Simulation summary

Within rev-vdW-DF2, NH2/Mo(321) with 1.8 acac nm⁻² preadsorbed (1.67 nm² cell, acac: acetylacetonate) (remark: the layer has a lower arrangement that the search missed) is found to have a q_ads (Bader) of -0.53 e, a ΔΦ_ads of -0.11 eV and an upper end of the adsorbate's harmonic vibrational spectrum of 3421 cm-1.